Simulation summary

Ta2NbVO8 (space group C222)
functional: GGA-PBEsol
remark: doubtful: the cell and its end members may not have kept one structure
energy of mixing from Nb3VO8 and Ta3VO8 in the C222 structure: 2.740 meV/atom